Simulation summary

H at the Σ17 (530)[001] symmetric tilt grain boundary in bcc Mo, most stable interstitial site, one solute atom per 0.87 nm² by r2SCAN (remark: this method missed its lab check) -> impurity segregation energy, bulk Mo interstitial site as zero (negative = exothermic segregation) -0.81 eV